Within HSE12, the (10-10) surface of Nb2RuCo3 in P63/mmc (12.4 Å film) is found to have a theoretical band gap of 0.0 eV.

The (11-20) facet of intermetallic CaPtAl2 in R3m (8.6 Å film) was studied in PET-MAD-S 1.6 (machine-learned potential), where its surface energy equals 1.2 J/m2.

A neutral La vacancy (VLa) (14-fold site) in La5Si3O in Fmmm (36-atom cell) was studied in HISS, where its density of states within about 0.4 eV of the Fermi level equals 0.526 states/eV per atom.

Within HISS, the (010) facet of GeSi2O6 in C2/c (11.1 Å film) is found to have a theoretical band gap of 5.2 eV.